ordered In0.5Ga0.25Al0.25N (P3m1), neutral vacancy on the gallium sublattice, 32 atoms per supercell by GGA-PBE -> avg. 1NN radial relaxation around the defect (+ outward, − inward) 0.292 Å, largest host-atom relaxation distance 0.354 Å
rhombohedral tricalcium silicate, neutral vacancy on the oxygen sublattice (site 5 of 9), 27 atoms per supercell by GGA-PBEsol -> avg. 1NN radial relaxation around the defect (+ outward, − inward) -0.165 Å, largest host-atom relaxation distance 0.202 Å
GeSiCSn (Pmn21), neutral Sn-on-Ge antisite, 32-atom cell by GGA-PBEsol -> avg. 1NN radial relaxation around the defect (+ outward, − inward) 0.114 Å, largest host-atom relaxation distance 0.149 Å
ordered InP0.2As0.6Sb0.2 (Cm), neutral vacancy on the arsenic sublattice (site 2 of 3), 30 atoms per supercell by r²SCAN -> avg. 1NN radial relaxation around the defect (+ outward, − inward) -0.291 Å, largest host-atom relaxation distance 0.864 Å
tantala (Cmmm), neutral vacancy on the oxygen sublattice (site 1 of 3), 28 atoms per supercell by GGA-PBEsol -> avg. 1NN radial relaxation around the defect (+ outward, − inward) -0.019 Å, largest host-atom relaxation distance 0.143 Å
MgZnO2 (P3m1), neutral Mg vacancy, 36-atom cell by GGA-PBEsol -> avg. 1NN radial relaxation around the defect (+ outward, − inward) 0.207 Å, largest host-atom relaxation distance 0.232 Å
YTiSi (P4/nmm), neutral vacancy on the silicon sublattice, 24 atoms per supercell by GGA-PBE -> avg. 1NN radial relaxation around the defect (+ outward, − inward) 0.023 Å, largest host-atom relaxation distance 0.040 Å
Pt2Se3Te (P-3m1), neutral Se-on-Pt antisite (site 1 of 3), 36-atom cell by PBE+D3(BJ) -> avg. 1NN radial relaxation around the defect (+ outward, − inward) 0.153 Å, largest host-atom relaxation distance 0.155 Å
HfSTe (P3m1), neutral Te-on-S antisite, 27-atom cell by PBE+D3(BJ) -> avg. 1NN radial relaxation around the defect (+ outward, − inward) 0.068 Å, largest host-atom relaxation distance 0.073 Å
lithium indium telluride (P3m1), neutral indium on the lithium site, 36 atoms per supercell by GGA-PBEsol -> avg. 1NN radial relaxation around the defect (+ outward, − inward) 0.095 Å, largest host-atom relaxation distance 0.142 Å
Mn2SSe (R-3m), neutral Se-on-Mn antisite, 28-atom cell by GGA-PBEsol -> avg. 1NN radial relaxation around the defect (+ outward, − inward) 0.579 Å, largest host-atom relaxation distance 0.712 Å
LiSbTi2S6 (R3), neutral vacancy on the titanium sublattice (site 1 of 2), 30 atoms per supercell by GGA-PBE -> avg. 1NN radial relaxation around the defect (+ outward, − inward) 0.038 Å, largest host-atom relaxation distance 0.358 Å
ordered In0.2Al0.8Sb (P1), neutral vacancy on the antimony sublattice (site 3 of 5), 30 atoms per supercell by GGA-PBEsol -> avg. 1NN radial relaxation around the defect (+ outward, − inward) -0.675 Å, largest host-atom relaxation distance 2.830 Å
ScSbSeTe2 (R3m), neutral vacancy on the tellurium sublattice (next to 3 Sc), -1% biaxial strain in the (0001) plane of the ordered structure, 35-atom supercell by GGA-PBEsol -> avg. 1NN radial relaxation around the defect (+ outward, − inward) 0.268 Å, largest host-atom relaxation distance 0.275 Å
Ga2AlN3 (Cm), neutral Ga vacancy (site 4 of 4), 24-atom cell by GGA-PBEsol -> avg. 1NN radial relaxation around the defect (+ outward, − inward) 0.172 Å, largest host-atom relaxation distance 0.180 Å
ordered Mg0.5Zn0.5S0.75Se0.25 (P3m1), neutral vacancy on the sulfur sublattice (next to 1 Mg and 3 Zn), 32 atoms per supercell by GGA-PBEsol -> avg. 1NN radial relaxation around the defect (+ outward, − inward) -0.195 Å, largest host-atom relaxation distance 0.945 Å
ordered Al0.75In0.25N (P-43m), neutral aluminum on the indium site, 32 atoms per supercell by r²SCAN -> avg. 1NN radial relaxation around the defect (+ outward, − inward) -0.196 Å, largest host-atom relaxation distance 0.196 Å
ordered Cd0.25Hg0.25Zn0.5S (P3m1), neutral cadmium on the zinc site (site 1 of 2), (0001)-oriented, in-plane biaxial strain of +2.4%, supercell size 32 atoms by GGA-PBEsol -> avg. 1NN radial relaxation around the defect (+ outward, − inward) 0.137 Å, largest host-atom relaxation distance 0.156 Å
ZrTa2C3 (P-3m1), neutral vacancy on the carbon sublattice (site 3 of 4), 36 atoms per supercell by r²SCAN -> avg. 1NN radial relaxation around the defect (+ outward, − inward) 0.085 Å, largest host-atom relaxation distance 0.085 Å
manganese monoxide (R-3m), neutral vacancy on the oxygen sublattice, (0001)-oriented, in-plane biaxial strain of +4.5%, supercell size 32 atoms by GGA-PBE -> avg. 1NN radial relaxation around the defect (+ outward, − inward) -0.026 Å, largest host-atom relaxation distance 0.034 Å
rock-salt BaS (Fm-3m), neutral Ba vacancy, 32-atom cell by GGA-PBE -> avg. 1NN radial relaxation around the defect (+ outward, − inward) 0.167 Å, largest host-atom relaxation distance 0.167 Å
α-silicon nitride (P31c), neutral vacancy on the nitrogen sublattice (site 4 of 4), 28 atoms per supercell by GGA-PBEsol -> avg. 1NN radial relaxation around the defect (+ outward, − inward) -0.087 Å, largest host-atom relaxation distance 0.087 Å
ordered GaP0.5Sb0.25As0.25 (I-4), neutral gallium on the arsenic site, 40 atoms per supercell by r²SCAN -> avg. 1NN radial relaxation around the defect (+ outward, − inward) -0.010 Å, largest host-atom relaxation distance 0.154 Å
ScBiO2Te (Fmm2), neutral Sc vacancy, under -2% of biaxial strain in the (110) plane (on the ordered crystal's own axes), 25-atom cell by GGA-PBEsol -> avg. 1NN radial relaxation around the defect (+ outward, − inward) 0.159 Å, largest host-atom relaxation distance 0.177 Å